Calculated properties

compound & symmetry & method & α$_{DMFT}$(λ = 5000 nm) [per μm] & energy gap of the paramagnetic phase in the DMFT optical-response calculation [eV] & DMFT optical spectral weight below 0.5 eV relative to band theory [%] & DMFT reflectance at 5000 nm [%] & solar-weighted absorptance of a smooth, flat surface from dynamical mean-field theory [%] \\
\hline
CeFe2GeC & Cmcm, orthorhombic & r²SCAN+DMFT at 600 K with a fixed double counting and no 4f levels on trivalent Ce & 21.3 & 0.0 & 91 & 79 & 46.4 \\